We ran r²SCAN on the (100) surface of GaScO3 [C2/m] and found that its ionization potential is 6.74 eV.

When BiInCs3As [Ima2] (temperature: 300) is calculated with Boltzmann equation in PET-MAD, on a structure that the potential relaxed and DFT didn't, the relative coherence contribution to the lattice thermal conductivity at room temperature (BTE, machine-learned potential) is 37.37 %, the 4-phonon scattering normalised by total scattering for heat-transporting modes at room temperature (phonon Boltzmann equation, MLFF) is 17.5 %, the phonon mean free path at 50% cumulative lattice thermal conductivity at room temperature (BTE, machine-learning potential) is 2.7 nm, the aa component of the lattice thermal conductivity tensor at room temperature (phonon Boltzmann equation, ML interatomic potential) is 0.31 W/m-K, the κ_lat along the b axis at room temperature from the phonon Boltzmann equation with a machine-learned potential is 0.13 W/m-K and the MLIP-based BTE lattice thermal conductivity along c at room temperature is 0.15 W/m-K.

We ran GGA-PBEsol on TiB4 [Immm] (wavelength: 350, thickness: 10) and found that its b* is 2, its chroma is 2, its α_sol (flat surface) is 46 %, its visible light transmission (VLT) at 10 nm film thickness is 24 %, its hyperbolic bandwidth is 0.00 eV and its reflectance contrast between polarisations at 350 nm is 16 points.

When Sn2Ni2Th [P4/nmm] is calculated with r2SCAN+rVV10, the net magnetization is 0.00 μ_B/atom.